First-principles data

Mo-Cu compound Mo$_2$Cu (P$\bar{3}$m1, trigonal)
functional: EAM (force field)
bulk modulus: 115 GPa

scandium bismuth gallium oxide ScBi$_2$GaO$_6$ (R3, rhombohedral)
functional: PET-OMat-S (machine-learned potential)
bulk modulus: 101 GPa

TaSiC$_2$ (P6$_3$mc, hexagonal)
functional: SevenNet-l3i5 (machine-learned potential)
bulk modulus: 199 GPa

SnSi4Ge5 (I-4m2)
functional: PET-MAD-S 1.6 (machine-learned potential)
bulk modulus: 72 GPa

manganese iron copper antimonide Mn$_2$FeCuSb$_2$ (R3m, rhombohedral)
functional: PET-OMat-S (machine-learned potential)
bulk modulus: 90 GPa

scandium aluminum nitride Sc$_2$AlN$_3$ (P$\bar{3}$m1, trigonal)
functional: SevenNet-l3i5 (machine-learned potential)
bulk modulus: 204 GPa

In$_2$TeSe (R3m, rhombohedral)
functional: r2SCAN+D3(BJ)
bulk modulus: 24 GPa

barium lithium selenide BaLi$_2$Se$_2$ (I4/mmm, tetragonal)
functional: r²SCAN
bulk modulus: 40 GPa

Mg7HgSe6Te2 (Amm2)
functional: PET-OMAD-S (machine-learned potential)
bulk modulus: 42 GPa

Cu2InAlO4 (P-3m1)
functional: WC
bulk modulus: 151 GPa

Nb$_5$C$_2$N$_3$ (R$\bar{3}$m, rhombohedral)
functional: SevenNet-l3i5 (machine-learned potential)
bulk modulus: 272 GPa

gallium phosphide GaP (R$\bar{3}$m, rhombohedral)
functional: rSCAN
bulk modulus: 84 GPa
experimental value: GaP (F-43m): bulk modulus 89.8 GPa (adiabatic, ultrasonic)

Ni-Sn-Bi compound Ni$_2$SnBi (P$\bar{6}$m2, hexagonal)
functional: MACE-MPA-0 (machine-learned potential)
bulk modulus: 89 GPa

Ga$_3$P$_2$As (Imm2, orthorhombic)
functional: PET-MAD-S 1.6 (machine-learned potential)
bulk modulus: 72 GPa

Ge$_7$C (R3, rhombohedral)
functional: SevenNet-l3i5 (machine-learned potential)
bulk modulus: 49 GPa

Fe-Co-Ni compound FeCo$_2$Ni (P$\bar{6}$m2, hexagonal)
functional: PET-OMat-S (machine-learned potential)
bulk modulus: 150 GPa

face-centered cubic Au
functional: LDA
bulk modulus: 211 GPa
experimental value: bulk modulus 173.2 GPa (fcc, 293 K)

Ga7P2As5 (R3m)
functional: GFN1-xTB (tight binding)
bulk modulus: 60 GPa

LuYAl2O6 (P4/mmm)
functional: MACE-MPA-0 (machine-learned potential)
bulk modulus: 197 GPa

BiSbSeTe2 (R3m)
functional: PET-OMat-S+D3(BJ) (machine-learned potential)
bulk modulus: 44 GPa

Pt-Ni-Cu-Al compound PtNi$_2$CuAl$_2$ (P4mm, tetragonal)
functional: PET-OMat-S (machine-learned potential)
bulk modulus: 167 GPa

hafnium niobium nitride Hf$_3$Nb$_5$N$_8$ (Pmm2, orthorhombic)
functional: PET-OMat-S (machine-learned potential)
bulk modulus: 295 GPa

tin zirconium oxide SnZrO$_3$ (Pm$\bar{3}$m, cubic)
functional: LAK
bulk modulus: 160 GPa

lanthanum palladium selenide LaPd$_3$Se$_4$ (Pm$\bar{3}$n, cubic)
functional: PET-MAD-S 1.6 (machine-learned potential)
bulk modulus: 97 GPa